Simulation summary

Compound	Symmetry	System	Functional	Remark	Result
TiAl₇	P2/m	neutral antisite Al on the Ti sublattice, 32-atom cell	rev-vdW-DF2	-	density of states within about 0.4 eV of the Fermi level 0.451 states/eV per atom
Ca2B2SiO7	P-421m	(100) surface, 10.6 Å film	DFT-PBEsol	-	electron affinity 1.28 eV
Mo₄C₃	R3m	-	N12	doubtful: it includes the strain energy of another functional's geometry	energy of formation -0.07 eV/atom
Mo₃Ru	Pm3̄n	substitutional Ag impurity at the Ru site, 1 in 8	DFT-HSE06	doubtful: it includes the strain energy of another functional's geometry	substitution energy 1.98 eV
ordered Ba₀.₇₅Sr₀.₂₅	P6̄m2	substitutional Lu impurity at the Ba site (next to 12 Ba), 1 in 27	DFT-HSE06	-	substitution energy 1.06 eV
CeY₂Cd₉	Immm	-	DFT-PBEsol	-	density 8.310 g/cm³; mean distance to the nearest neighbour 3.035 Å; lattice constant a 5.001 Å; lattice constant b 7.084 Å; lattice constant c 15.00 Å; mean distance from Ce to its 8 nearest neighbours 3.101 Å
chalcopyrite BeGeAs₂ (110)	-	11.4 Å film	MS2	-	calculated smallest direct gap 1.283 eV
Ta5Nb2Ni6	R-3m	(10-11) surface, 4.2 Å film	DFT-HSE06	doubtful: it includes the strain energy of another functional's geometry	surface energy 2.78 J/m2
Ga3AlP2SbAs	P1	-	DFT-r2SCAN	-	hole mass (harmonic mean over directions) 0.192 m_e; energy of mixing from Ga3AlP2Sb2 and Ga3AlP2As2 in the Pm structure 12.84 meV/atom
Al₃BP₂As₂	R3m	neutral antisite As on the P sublattice (site 1 of 2), 32-atom cell, from the pure elements	DFT-PBEsol	-	defect formation energy 0.42 eV
Hf₃Zr₂S₂Se₈	Cm	-	MACE-MPA-0+D3(BJ) (machine-learned potential)	without LO-TO splitting	top optical phonon 292 cm-1
Hf₂AlGe₄	P4̄m2	-	HISS	-	density of states within about 0.4 eV of the Fermi level 0.222 states/eV per atom
CsNaCd₂Sb₂	P3̄m1	-	DFT-r2SCAN	-	lattice constant a 4.878 Å; lattice constant c 9.572 Å; density 5.256 g/cm³; mean distance to the nearest neighbour 3.102 Å; shortest distance between two atoms 2.873 Å
InSbTe2	R3m	(11-20) surface, 8.6 Å film	WC	-	ionization energy 4.43 eV
Ag₂GeTe₃	Cm	neutral antisite Ag on the Ge sublattice, 30-atom cell	DFT-HSE06	-	density of states within about 0.4 eV of the Fermi level 0.296 states/eV per atom
HgZn₂S₂Se	P3m1	-	HISS+SOC	-	calculated band gap 1.94 eV